When the gas-phase dissociation ZnMe(OSiMe3) → Zn(OSiMe3) + CH3 is calculated with PBE0-D3(BJ)//ωB97X-D3(BJ) (remark: not checked against measurements), the bond dissociation energy at 0 K is 3.18 eV. When an inhibitor layer of 1,2-ethanedithiol (bound by ethanedithiol + NH2* → C2H5S2* + NH3) on amorphous Si3N4 surface with 4.3 NH2 nm⁻² and 4.3 NH nm⁻² (1.16 nm² surface unit cell, packing density 0.9 molecules/nm²) is calculated with r²SCAN+rVV10 (remark: one patch of a glass that a learned potential made; the slab has a lower form; this layer may not form), the fraction of the surface covered by the molecules' van der Waals spheres is 0.25, the diameter of the widest opening is 8.7 Å and the mean height of the molecules' top atoms above the surface is 2.2 Å. We ran r²SCAN+rVV10 on an individual aluminum atom adsorbed on TiN(111) with a full oxygen adlayer continuing the nitrogen sublattice (remark: this method missed its lab check on barriers; an idealized termination) and found that its hopping diffusion barrier in the easiest direction is 0.679 eV. When a Zn atom (bonded to 4 O at 1.89 to 2.04 Å) (the lower in coupling of 2 such) in amorphous mixed oxide of indium, gallium and zinc in the atomic proportions 2:1:1 (no defects, quench #7) is calculated with LAK on r²SCAN geometries (remark: such values missed their lab check; a learned potential made the glass), the quadrupole coupling C_Q of ⁶⁷Zn is -23.8 MHz. We ran LAK on r²SCAN geometries on SnO2 (P42/mnm) doped on the Sn site at an atomic ratio Ge/(Ge + Sn) = 2.08% (5.7×10²⁰ cm⁻³) (without spin-orbit coupling, periodic arrangement of neutral dopant atoms, undoped bulk r2SCAN cell dimensions) (remark: not checked against measurements) and found that its dopant scattering potential for electrons (rms matrix element times cell volume, between states 0.57 Å⁻¹ apart and 1.07 eV from the band edge) is 8 eV Å³. When the reaction MoF2Cl3(g) + e⁻ → MoF2Cl2(g) + Cl⁻(g) is calculated with r²SCAN-D4//ωB97X-D3(BJ) (remark: not checked against measurements), the thermochemical threshold energy at 0 K is -0.97 eV. We ran DFT-r2SCAN on Os on In's site in bixbyite In2O3 (space group Ia-3) (in its lowest form at each charge) (remark: not checked against measurements) and found that its relaxation volume (charge +2, Fermi level at the valence band top) is -2.8 Å³ and its relaxation volume (charge +2, Fermi level at the conduction band bottom) is 8.0 Å³. When a Ga atom (bonded to 4 O; 3.93 Å from the defect) at an O vacancy holding one H (charge +1; as H on metal; the missing O was bonded to 1 In and 2 Zn; nearest metals Zn at 1.5 Å, Zn at 1.6 Å, In at 2.5 Å, Ga at 2.9 Å and Zn at 3.4 Å) in reduced-density amorphous InGaZnO4 (ρ = 5.53 g cm⁻³) is calculated with HSE06 on r²SCAN geometries (remark: such values missed their lab check; a learned potential made the glass), the quadrupole coupling C_Q of ⁷¹Ga is -15.9 MHz. We ran PBE0-D3(BJ)//ωB97X-D3(BJ) on the gas-phase dissociative ionization e⁻ + OsH3 → OsH2⁺ + H + 2 e⁻ (remark: not checked against measurements) and found that its thermochemical threshold energy at 0 K is 11.25 eV. When wurtzite Al0.75Sc0.25N with La on 8.33% of the cation sites ((0001) film at +1% biaxial strain, one quasi-random Al32Sc12La4N48 cell, single domain) is calculated with DFT-PBEsol (remark: the same calculation in r2SCAN+rVV10 missed its lab check), the piezoelectric constant d33,f of a clamped film (along its normal) is 13.82 pm/V. We ran HSE06 ΔSCF on r²SCAN+rVV10 geometries on a Si atom (in SiH3; bonded to 3 H, and to O of the surface) of reacted Si2H6 (split into SiH3 (on O) and SiH3 (on Zr)) on clean monoclinic ZrO2(-111) slab (coverage 0.75 × 10¹⁴ cm⁻²) (remark: its lab check passed, but had no case like this; other products may be lower) and found that its core-level Si 2p3/2 binding energy (from the vacuum level of the adsorbate-free surface, calibrated to one measured line) is 106.25 eV. We ran RPBE ΔSCF on r²SCAN+rVV10 geometries on an N atom (in C2H6N; bonded to 2 C, and to 2 Cu of the surface) of the adsorbed product of the step SiMe3(NMe2) → SiMe3* + NMe2* on uncovered (111) face of copper (coverage 1.14 × 10¹⁴ cm⁻²) (remark: not checked against measurements; the product may have lower forms) and found that its core-level N 1s binding-energy shift (relative to N bonded to 2 C and Si in gaseous SiMe3(NMe2), after adding the adsorbate-free surface's work function) is -1.38 eV.